Simulation summary

According to r²SCAN+rVV10, a free-standing (111) film of 3 cation layers cut from polar orthorhombic (Pca21) Hf0.5Zr0.5O2 (polar axis c, Hf and Zr in alternate planes, bare) (remark: the same calculation in HSE06 missed its lab check; the k-mesh can miss a band edge) has an ionisation energy (from the bulk band edge, polarization's positive face) of 6.93 eV and an ionisation energy (from the bulk band edge, polarization's negative face) of 7.81 eV.